Calculated properties

Q: What does VASP (LDA) give for the Tl knock-out event in InP at +1% lattice strain?
A: The electron threshold energy for knock-on displacement is 579 keV, the formation energy of the Frenkel defect is 4.80 eV, the energy barrier to the displaced atom's return is 0.328 eV and the pair relaxation volume is -6.57 Å3.

Q: What does PBEsol Born-Oppenheimer dynamics with relativistic knock-on kinematics give for Tl knocked out of GaSb at +0.3% strain?
A: The electron threshold energy for knock-on displacement is 429 keV.

Task: estimate the VASP (LDA) result for the Tl knock-out event in GaAs at +1% lattice strain.
Answer: electron threshold energy for knock-on displacement 647 keV, formation energy of the Frenkel defect 5.00 eV, energy barrier to the displaced atom's return 0.195 eV and pair relaxation volume -1.47 Å3

Q: What does PBEsol Born-Oppenheimer dynamics with relativistic knock-on kinematics give for the Cd knock-out event in GaN at −2.5% lattice strain?
A: The electron threshold energy for knock-on displacement is 618 keV.

Task: estimate the PBEsol Born-Oppenheimer dynamics with relativistic knock-on kinematics result for Zn knocked out of GaN at +0.5% strain.
Answer: electron threshold energy for knock-on displacement 301 keV

Task: estimate the VASP (LDA) result for the In knock-out event in GaN at +2% lattice strain.
Answer: electron threshold energy for knock-on displacement 738 keV, formation energy of the Frenkel defect 11.5 eV, energy barrier to the displaced atom's return 0.000220 eV and pair relaxation volume 17.6 Å3

Task: estimate the PBEsol Born-Oppenheimer dynamics with relativistic knock-on kinematics result for the In knock-out event in InAs at +0.7% lattice strain.
Answer: electron threshold energy for knock-on displacement 292 keV

Task: estimate the VASP (LDA) result for the Hg recoil in GaP.
Answer: electron threshold energy for knock-on displacement 599 keV, formation energy of the Frenkel defect 5.02 eV, energy barrier to the displaced atom's return 0.0953 eV and pair relaxation volume -3.93 Å3

Task: estimate the VASP (LDA) result for the Cd knock-out event in GaP at −1% lattice strain.
Answer: electron threshold energy for knock-on displacement 373 keV, formation energy of the Frenkel defect 4.50 eV, energy barrier to the displaced atom's return 0.411 eV and pair relaxation volume -7.34 Å3

Q: What does VASP (LDA) give for the Cd knock-out event in AlAs at −1.5% lattice strain?
A: The electron threshold energy for knock-on displacement is 332 keV, the formation energy of the Frenkel defect is 3.88 eV, the energy barrier to the displaced atom's return is 0.444 eV and the pair relaxation volume is -10.2 Å3.